First-principles data

Compound & Space group & System & Functional & Surface energy [J/m²] \\
\hline
HgNO3 & P21 & (10-3) surface & DFT-r2SCAN & 0.12 \\
tetragonal ScNbNi2Sn2 (110) & I-42d & spin polarisation off & DFT-r2SCAN & 1.99 \\